Simulation summary

[ωB97M-V//ωB97X-D3(BJ)] gas-phase dissociative ionization e⁻ + CoCp(chd) → Co(chd)⁺ + Cp + 2 e⁻, chd: 1,3-cyclohexadiene (remark: not checked against measurements): thermochemical threshold energy at 0 K = 9.72 eV
[CCSD(T)//ωB97X-D3(BJ)] the gas-phase dissociative electron attachment e⁻ + Ge(GeH3)Cl3 → Ge(GeH3)Cl2⁻ + Cl (remark: not checked against measurements): thermochemical threshold energy at 0 K = 0.78 eV
[B2GP-PLYP-D3(BJ)//ωB97X-D3(BJ)] gas-phase dissociative ionization e⁻ + YH(tBu)2 → YH(tBu) + tBu⁺ + 2 e⁻ (remark: not checked against measurements): thermochemical threshold energy at 0 K = 9.23 eV
[ωB97M-V//ωB97X-D3(BJ)] gas-phase dissociative electron attachment e⁻ + Fe(C2Me2)(CO)4 → Fe(CO)4⁻ + MeC≡CMe, C2Me2: 2-butyne (remark: not checked against measurements; the double hybrid and the other functionals disagree): thermochemical threshold energy at 0 K = -0.94 eV